gas-phase dissociative electron attachment e⁻ + Ir(thd)(CO)2 → Ir(CO)2 + thd⁻, thd: 2,2,6,6-tetramethyl-3,5-heptanedionato / r2SCAN-D4//ωB97X-D3(BJ) (remark: not checked against measurements) / thermochemical threshold energy at 0 K 1.99 eV
the gas-phase ion-pair formation e⁻ + TeO2Br → TeOBr⁺ + O⁻ + e⁻ / PBE0-D3(BJ)//ωB97X-D3(BJ) (remark: not checked against measurements) / thermochemical threshold energy at 0 K 10.07 eV